DFT results

compound & space group & theory & remark & CsPbI3–CsPbBr3 mixing energy (Cmcm endmembers as reference) [meV/atom] \\
\hline
monoclinic Cs2Pb2IBr5 & Cm & HSE06 & doubtful: it includes the strain energy of another functional's geometry & -1.086 \\